[r2SCAN ΔSCF on r2SCAN+rVV10 geometries] bare β-Si3N4(10-10), F atom (in F4W; bonded to W; one of 4 alike) of reacted WF6 (split into F4W (on N) and 2 × F (on Si)), coverage 0.76 per nm² (remark: not checked against measurements; other products may be lower): initial-state part of the F 1s shift (relative to F bonded to W in gaseous WF6) = -0.99 eV